DFT results

formula  symmetry  system  functional  result
orthorhombic Cu<sub>3</sub>FeSe<sub>2</sub>S<sub>2</sub>  Cmm2  SL with (m, n) = (1, 1)  GGA-PBEsol  mean separation ⟨d⟩ between sulfur and its 4 closest neighbors 2.229 Å
orthorhombic CuInSeS  I2<sub>1</sub>2<sub>1</sub>2<sub>1</sub>  SL with (m, n) = (1, 1)  r²SCAN  mean separation ⟨d⟩ between sulfur and its 4 closest neighbors 2.402 Å
orthorhombic CoNi<sub>3</sub>Se<sub>2</sub>S<sub>2</sub>  Cmm2  SL with (m, n) = (1, 1)  GGA-PBEsol  mean separation ⟨d⟩ between sulfur and its 4 closest neighbors 2.160 Å
ordered Cu₂GeTe₀.₅S₀.₅Se₂  Cm  superlattice period 1 + 1  r²SCAN  mean separation ⟨d⟩ between sulfur and its 4 closest neighbors 2.334 Å; mean separation ⟨d⟩ between tellurium and its 4 closest neighbors 2.584 Å
Ir2Sn2SeS  P-1  4 + 4 superlattice  HSE  mean separation ⟨d⟩ between sulfur and its 4 closest neighbors 2.442 Å